Q: What does r2SCAN+rVV10//rev-vdW-DF2 give for SiClF adsorbed on Mo/Si-terminated tetragonal MoSi2(110) (remark: the same calculation in rev-vdW-DF2 missed its lab check)?
A: The formation energy (against HF(g), SiH4(g), HCl(g) and H2(g)) is -2.92 eV.

Q: What does r2SCAN give for interstitial O in amorphous In-Ga-Zn oxide (In:Ga:Zn = 4:1:1) (at a site where it rests at charge 0 as a peroxide ion, with O bonded to Zn at 2.01 Å, In at 2.21 Å, In at 2.65 Å, and O bonded to In at 2.20 Å, In at 2.26 Å, Fermi level at the conduction band minimum, against ½O2) (remark: a learned potential made the glass; not checked against measurements, and a related check on crystals missed; one site in one model)?
A: The formation energy (charge -2) is -0.23 eV.

Task: estimate the HSE06 result for interstitial F in amorphous InGaZnO4 (at a site where it rests at charge -1 as a fluoride ion, with F bonded to Zn at 2.02 Å, Zn at 2.06 Å, In at 2.31 Å, Fermi level at the conduction band minimum, against ½F2) (remark: a learned potential made the glass; not checked against measurements; one site in one model).
Answer: formation energy (charge -1) -3.01 eV

Q: What does RPBE//rev-vdW-DF2 give for N adatom on the Mo(110) surface with an initial Si areal density of 16.9 nm⁻² (A = 1.12 nm²) (remark: the same calculation in rev-vdW-DF2 missed its lab check on clean surfaces)?
A: The formation energy (against NH3(g) and H2(g)) is 0.41 eV and the change in adsorption energy from the clean surface (positive if weaker) is 0.99 eV.

Task: estimate the r2SCAN+rVV10//rev-vdW-DF2 result for Ru(0001) with adsorbed PH (remark: the same calculation in rev-vdW-DF2 missed its lab check).
Answer: formation energy (against PH3(g) and H2(g)) -2.50 eV

Q: What does HSE06 give for F on O's site in amorphous In-Ga-Zn oxide (In:Ga:Zn = 1:2:1) (mean over sites, Fermi level at the conduction band minimum, against ½F2 and ½O2) (remark: a learned potential made the glass; not checked against measurements; some of its traps are shallow in r2SCAN, and may ionise in a larger cell)?
A: The formation energy (charge -1) is 0.30 eV.

Task: estimate the optB88-vdW//rev-vdW-DF2 result for SiI/TiSi(210) (Si termination, lattice parameters b < c < a) (remark: the same calculation in rev-vdW-DF2 missed its lab check).
Answer: formation energy (against SiH4(g), HI(g) and H2(g)) -1.29 eV

Task: estimate the HSE06 (relaxed in HSE06) result for an interstitial O2 molecule in amorphous In-Ga-Zn oxide (In:Ga:Zn = 3:1:1) (site: beside a void, form at q = 0: triplet O2, metal bonds: none on either O, E_C − E_F = 0 eV, reference: O2(g)) (remark: a learned potential made the glass; not checked against measurements, and a related check on crystals missed; without dispersion; one site in one model; includes a lasting rearrangement of the glass).
Answer: formation energy (charge -1) 0.82 eV and formation energy (charge -2) 0.36 eV